Na15CuPt8H16F64 (C2) / r2SCAN / density: 4.50 g/cm³ / energy above competing phases: 12 meV/atom / cohesive energy: 3.60 eV/atom
ZnBeTe2 (#115) / r²SCAN+rVV10 / density: 5.41 g/cm³ / energy above competing phases: 18 meV/atom / cohesive energy: 3.11 eV/atom